Calculated properties

Task: estimate the strained cells' stresses (r2SCAN+rVV10) result for hexagonal TaHS2 (No. 194) (temperature: 300, bands: hse06, carriers: holes, doping: 19).
Answer: P-wave modulus M as provided to AMSET 110 GPa

Task: estimate the strained cells' stresses (r2SCAN) result for ZnBe3Se4 (I-42m) (temperature: 300, bands: hse06, carriers: holes, doping: 19).
Answer: P-wave modulus M as provided to AMSET 140 GPa

Q: What does strained cells' stresses (r2SCAN) give for monoclinic indium titanium tantalum oxide (InTiTaO6) (No. 7) (temperature: 300, bands: hse06, carriers: holes, doping: 19)?
A: The P-wave modulus M as provided to AMSET is 272 GPa.

Task: estimate the strained cells' stresses (r2SCAN) result for cubic Mg2SiO4 (No. 227) (temperature: 300, bands: hse06, carriers: electrons, doping: 19).
Answer: P-wave modulus M as provided to AMSET 363 GPa

Task: estimate the strained cells' stresses (r2SCAN) result for Ba3MgGeN4 (Pnna).
Answer: P-wave modulus M as provided to AMSET 114 GPa

Task: estimate the strained cells' stresses (r2SCAN) result for monoclinic TeO2 (No. 14) (temperature: 300, bands: hse06, carriers: holes, doping: 19).
Answer: P-wave modulus M as provided to AMSET 48 GPa

Q: What does strained cells' stresses (r2SCAN) give for wadeite-type K2Si4O9 (temperature: 300, bands: hse06, carriers: holes, doping: 19)?
A: The P-wave modulus M as provided to AMSET is 187 GPa.

Task: estimate the strained cells' stresses (r2SCAN+rVV10) result for orthorhombic SnGeP4 (No. 62) (temperature: 300, bands: hse06, carriers: holes, doping: 19).
Answer: P-wave modulus M as provided to AMSET 53 GPa